Calculated properties

clean RuAl(110) surface, surface Al atom (bonded to 6 Ru and 3 Al, and to In of the adsorbate; level with the adsorbate-free surface's top heavy atom; one of 2 alike) beside reacted InMe3 (split into CH3In (on Al and Ru) and 2 × CH3 (on Al and Ru)), areal coverage of 1.00 per square nanometer
functional: PBEsol ΔSCF on r²SCAN+rVV10 geometries
remark: its lab check passed, but had no case like this; its calibration, in a metal, may not carry over; other products may be lower
Al 2p3/2 core-level binding energy relative to E<sub>F</sub> (calibrated against one experimental peak): 71.96 eV

gas-phase dissociative electron attachment e⁻ + Sn(OMe)4 → Sn(OMe)3 + OCH3⁻
functional: r²SCAN-D4//ωB97X-D3(BJ)
remark: not checked against measurements
E<sub>th</sub> (thermochemical, 0 K): 1.34 eV

ZrO<sub>2</sub> + 12.5 at.% Cr (cation basis), orthorhombic Pbca, antipolar, with 3.12% of O sites empty to balance the dopant charge, zero pressure, one Zr<sub>28</sub>Cr<sub>4</sub>O<sub>62</sub> SQS
functional: DFT (LDA)
remark: not checked against measurements
energy difference from the polar Pca2_1 phase, E − E(Pca2_1): -2.6 meV per formula unit

pristine Ru(0001) surface, reaction W(CO)6 → W(CO)5* + CO* (dissociative adsorption), surface supercell of 1.01 nm²
functional: r²SCAN+rVV10
remark: not checked against measurements
ΔE<sub>ads</sub> before reaction (negative if bound): -3.93 eV
product energy referenced to the separated reactants: -4.28 eV
energy of reaction from isolated reactants to product, at the best site identified: -4.51 eV

amorphous HfO2 with 6.7 F per nm², reaction Hf(NMe2)2* + F* + HNMe2(g) → Hf(NMe2)3* + HF(g) at a top Hf atom (originally bonded to 5 F and 1 O), 1.19 nm² cell
functional: r²SCAN+rVV10
remark: not checked against measurements; one patch of a glass that a learned potential made; the surface is metastable, as it has a lower form
reaction energy of ligand uptake: 1.36 eV

glassy InGaZnO<sub>4</sub>, O atom (bonded to 1 In, 1 Ga and 2 Zn; 3.96 Å from the defect) at interstitial H (charge +1; as a hydroxyl; nearest metals Zn at 2.3 Å, Ga at 2.4 Å, Zn at 2.8 Å, In at 3.0 Å and Ga at 3.1 Å)
functional: DFT (r2SCAN)
remark: not checked against measurements; a learned potential made the glass; the structure isn't a minimum in HSE06; includes a lasting rearrangement of the glass; without the cell's charged background, about 0.2 eV higher per unit of positive charge; with the core hole its sign may differ
ΔE<sub>B</sub>(O 1s, initial state) with respect to the pristine-film O average: 0.17 eV
O 1s binding energy shift without final-state effects, relative to the same atom in the absence of the defect: 0.19 eV

Zr (P6<sub>3</sub>/mmc), Y substituting for Zr at the I2 intrinsic stacking fault on (0001)
functional: DFT (r2SCAN)
remark: this method missed its lab check
change in fault energy per 1% of sites, estimated for a dilute random solid solution: 3.9 mJ/m²

(010) YF<sub>3</sub>, reaction Y* + 3 F* + Hacac(g) → Y vacancy + YF2(acac)(g) + HF(g) at a top Y atom (originally bonded to 8 F), cell area 1.66 nm²
functional: r²SCAN+rVV10
remark: this method missed its lab check on which materials etch
energy of the overall reaction per atom removed: 5.74 eV

Al solute atom in the Σ7 (321)/[-111] symmetric tilt GB in face-centred cubic Rh, area per solute atom of 0.81 nm²
functional: DFT-PBEsol
remark: the same calculation in r2SCAN missed its lab check
solute segregation energy to the lowest-energy site from a substitutional site in bulk Rh (negative if bound): -0.19 eV

the aqueous cleavage of the Ge-H bond of Ge(OH)3-H by OH⁻, 3 further explicit waters, etchant at 1 mol/L, associative path
functional: ωB97M-V/SMD//B3LYP-D4
remark: this method missed its lab check
product-complex free energy at 25 °C, referenced to the free reactants: -14.6 kJ mol⁻¹

gas-phase reaction [Pb(NEtMe)2]2 → 2 Pb(NEtMe)2
functional: a collision-limit estimate on ωB97M(2)//PBE0-D3(BJ)
remark: not checked against measurements
log10 of an upper bound on the high-pressure rate constant in s⁻¹ at 200 °C: 4.7
log10 of an upper bound on the high-pressure rate constant in s⁻¹ at 300 °C: 7.4
log10 of an upper bound on the high-pressure rate constant in s⁻¹ at 400 °C: 9.2

gaseous BCl(OEt), name: chloro(ethoxo)boron
functional: CCSD(T)//ωB97X-D3(BJ)
remark: not checked against measurements
vertical ionization potential: 8.18 eV
AIE: 6.43 eV
vertical EA: 0.46 eV
EA_ad (anion is a loosely bound fragment complex): 1.21 eV
negative-ion vertical detachment energy (ion made up of loosely held fragments): 4.30 eV